{"formula": "rhombohedral ordered SnS0.2Se0.8", "sg": "R-3m", "case": "(0001)-plane biaxial strain: -0.5%", "xc": "PET-OMAD-S (machine-learned potential)", "average volume per atom [Å³ per atom]": 25.7}